1. CoCu (No. 187): GGA-PBEsol ω_p (basal plane) 6.770 eV, intraband plasma frequency ω_p (E ∥ c) 5.653 eV, direction-averaged ρλ 6.122 10⁻¹⁶ Ω m², (ρλ)_ab 5.341 10⁻¹⁶ Ω m², c-axis resistivity–mean free path product 8.654 10⁻¹⁶ Ω m², isotropic Poisson ratio (VRH) 0.333
2. VZrC2 (No. 123), at the lattice parameters of HfZrC2: GGA-PBE ω_p (basal plane) 3.619 eV, intraband plasma frequency ω_p (E ∥ c) 4.715 eV, direction-averaged ρλ 11.54 10⁻¹⁶ Ω m², (ρλ)_ab 13.94 10⁻¹⁶ Ω m², c-axis resistivity–mean free path product 8.586 10⁻¹⁶ Ω m², isotropic Poisson ratio (VRH) 0.154